Calculated properties

rhombohedral Ga7Te10 (R32, No. 155)
functional: r2SCAN + spin-orbit coupling
spin-splitting energy ΔE (VB): 13 meV
α (VB spin splitting): 0.14 eV Å
conduction-band spin splitting Δ_c: 31 meV
conduction-band spin-splitting constant α: 0.39 eV Å

LiIO4 (P21/c)
functional: DFT (r2SCAN)
electron effective mass along the b axis: 0.66 m₀
effective electron mass at 20° to the a direction: 0.72 m₀
effective electron mass at 6° to the [101] direction: 0.84 m₀

orthorhombic Cu4Se5S (Pmmn, No. 59)
functional: DFT (r2SCAN)
first-neighbor distance r(Cu–S): 2.23 Å
shortest Se–Se bond length: 2.36 Å
first-neighbor distance r(Cu–Se): 2.37 Å

cubic ZrNiZnIn (F-43m, No. 216)
functional: DFT (r2SCAN)
absorptive part of the interband relative permittivity at 0.5 eV: 0.44
absorptive part of the interband relative permittivity at 0.75 eV: 2.1
absorptive part of the interband relative permittivity at 1 eV: 14
absorptive part of the interband relative permittivity at 1.25 eV: 25
absorptive part of the interband relative permittivity at 1.5 eV: 27
absorptive part of the interband relative permittivity at 2 eV: 14

rhombohedral KBi2SbO6 (R3, No. 146)
functional: DFT (r2SCAN)
in-plane (ab) hole effective mass: 3.6 m₀
c-axis hole effective mass: 2.5 m₀

monoclinic Ba6As2NBr3 (C2/m, No. 12)
functional: r2SCAN+rVV10
2p orbital population per N atom (occupied states): 4.8
N 2p-band center vs. VBM (occupied states): -0.36 eV
4p orbital population per Br atom (occupied states): 5.7
Br 4p-band center vs. VBM (occupied states): -4.17 eV

monoclinic Ba8NiPdAu2 (P2/m, No. 10)
functional: DFT (r2SCAN)
5p orbital population per Ba atom (occupied states): 6.0
occupied Ba 5p band centre relative to E_F: -14.47 eV
3d orbital population per Ni atom (occupied states): 9.2
occupied Ni 3d band centre relative to E_F: -1.44 eV
4d orbital population per Pd atom (occupied states): 9.7
occupied Pd 4d band centre relative to E_F: -2.96 eV

orthorhombic La4AsP3 (Cmmm, No. 65)
functional: r2SCAN+rVV10
electronic density of states at the Fermi level N(E_F): 0.017 per eV per atom

monoclinic NiMnIO6 (C2/c, No. 15)
functional: r2SCAN+U
μ_0M_s: 0.72 T

Zn2FeAl3O8 (R-3m)
functional: r2SCAN+U shifted to the HSE06 gap
direct-transition absorption onset at α = 1 × 10⁴ cm⁻¹: 3.85 eV
calculated excess of the optical onset over the energy gap: 0.12 eV
direct-transition absorption onset at α = 10 × 10⁴ cm⁻¹: 4.90 eV
direct-transition absorption coefficient α(589 nm): 0.00 per μm
ideal solar cell efficiency for a 0.5 μm thick absorber with direct absorption only: 0.2 %

orthorhombic C7H5CuN3O2 (Pnma, No. 62)
functional: r2SCAN+rVV10
average volume per atom: 10 A^3/atom

Zn2NiV3O8 (C2)
functional: r2SCAN+U
electric field gradient V_zz at Zn: 1.27 ×10²¹ V/m²
EFG asymmetry parameter η at the Zn site: 0.29
absolute value of eQV_zz/h at the zinc nucleus: 3.74 MHz
highest pure quadrupole resonance frequency of zinc: 1.10 MHz
electric field gradient V_zz at Ni: -1.16 ×10²¹ V/m²
EFG asymmetry parameter η at the Ni site: 0.19

EuScO3 (Pnma)
functional: DFT (r2SCAN)
effective mass of electrons: 12.00 m₀

Zr2TiAgN (P4/mmm)
functional: DFT (r2SCAN)
ε_1 at 633 nm: 2.8
ε_2 at 633 nm: 20

triclinic LiCrBO3 (P-1, No. 2)
functional: r2SCAN+U shifted to the HSE06 gap
refractive index extrapolated to infinite wavelength: 1.74
optical permittivity ε_opt: 3.04
real part of the complex refractive index at 589 nm: 1.77
Δn (long-wavelength limit): 0.049
optical birefringence at 589 nm: 0.054
V-number: 41

monoclinic Cr5Te2Se6 (C2/m, No. 12)
functional: DFT (r2SCAN)
net magnetization: 1.1 Bohr magnetons per atom

Ta6MnFe (I4/mmm)
functional: DFT (r2SCAN)
plasma energy: 4.56 eV
square root of the mean-square Fermi velocity: 4.95 ×10⁵ m/s
ρλ: 12.7 ×10⁻¹⁶ Ω m²
minimum plasma frequency: 3.13 eV
maximum plasma frequency: 5.13 eV
figure of merit ρλ along the optimal transport axis: 10.2 ×10⁻¹⁶ Ω m²

LiZn4As3 (R-3m)
functional: hybrid DFT (HSE06)
calculated bandgap: 0.7 eV

rhombohedral Cs4MnAs2Cl12 (R-3m, No. 166)
functional: r2SCAN+U+rVV10
first-neighbor distance r(As–Cl): 2.32 Å
first-neighbor distance r(Mn–Cl): 2.52 Å
first-neighbor distance r(Cs–Cl): 3.54 Å

Tl5AsS4Cl2 (Amm2)
functional: r2SCAN+rVV10
average volume per atom: 29 A^3/atom

monoclinic La3IrPt (C2/m, No. 12)
functional: DFT (r2SCAN)
stiffness matrix element C11: 64.9 GPa
stiffness matrix element C12: 44.2 GPa
stiffness matrix element C13: 41.3 GPa
stiffness matrix element C22: 92.7 GPa
stiffness matrix element C23: 50.6 GPa
stiffness matrix element C33: 83.9 GPa

orthorhombic SbSe (Imm2, No. 44)
functional: r2SCAN+rVV10
5s orbital population per Sb atom (occupied states): 1.8
occupied Sb 5s band centre relative to E_F: -9.01 eV
5p orbital population per Sb atom (occupied states): 2.8
4p orbital population per Se atom (occupied states): 4.4
occupied Se 4p band centre relative to E_F: -3.23 eV

orthorhombic MgAg4Zn3 (Pmm2, No. 25)
functional: DFT (r2SCAN)
shortest Zn–Zn bond length: 2.60 Å
first-neighbor distance r(Ag–Zn): 2.66 Å
first-neighbor distance r(Mg–Zn): 2.70 Å
first-neighbor distance r(Mg–Ag): 2.77 Å

tetragonal Mg2TiRh4Ge (P4/mmm, No. 123)
functional: DFT (r2SCAN)
incompressibility: 180 GPa